Calculated properties

Task: estimate the rev-vdW-DF2 result for orthorhombic NH₄In₂I₃ (Amm2, orthorhombic).
Answer: mass density 4.19 g/cm³ and energy above the convex hull of competing phases 30 meV per atom

Q: What does DFT-r2SCAN give for orthorhombic TcMn₂B₄ (Immm, orthorhombic)?
A: The mass density is 7.03 g/cm³, the cohesive energy is 5.69 eV/atom and the density of states at the Fermi level is 0.443 per eV per atom.

Q: What does r2SCAN+rVV10 give for monoclinic Ba₂CdZnS₄ (Cm, monoclinic)?
A: The mass density is 4.67 g/cm³, the energy above the convex hull of competing phases is 42 meV per atom and the cohesive energy is 4.12 eV/atom.

Task: estimate the DFT-r2SCAN result for orthorhombic TbAgSe₂ (P2₁2₁2₁, orthorhombic).
Answer: mass density 7.05 g/cm³ and energy above the convex hull of competing phases 11 meV per atom
As measured, TbAgSe2 (tetragonal, AgYbS2 type, I41md) has a density of 7.17 g/cm³ (X-ray).